DFT results

r²SCAN+rVV10 predicts that La₂Co₂S₅ (space group No. 6) has a maximum atomic magnetic moment μ_max of 2.30 Bohr magnetons, a net magnetization of 0.00 T and an E(lowest non-FM order) − E(FM) of -179 meV per magnetic atom.
r2SCAN gives Ba₅GeN₂ (space group No. 11) a V/N of 35.5 A^3/atom.
r2SCAN gives LiPaUO₆ (space group No. 151) a ΔE_f of -3.32 eV per atom.
r²SCAN+U predicts that RbLiFe₂O₄ (space group No. 14) has a calculated band gap of 3.48 eV.
r²SCAN+rVV10 predicts that VTe2 (space group Pnnm) has a calculated band gap of 0.17 eV.
r²SCAN+U+rVV10 predicts that V₂WO₇ (space group No. 14) has a calculated band gap of 0.55 eV.
r²SCAN+U gives TiNb₂O₄ (space group No. 1) a total magnetic moment per atom of 0.03 μB/atom.
r2SCAN gives Ti₄O₃N₂ (space group No. 5) a ΔE_f of -2.61 eV per atom.